First-principles data

With r2SCAN+rVV10, we obtain for Br1 Cl7 Zr3 (space group P3m1) a magnitude of the Br quadrupole coupling constant of 49.8 MHz and a highest ν_NQR(Br) of 24.9 MHz. With r2SCAN, we obtain for F4 Li6 O1 (space group Cmcm) an energy separation ΔE to the next valence band of 0.00 eV.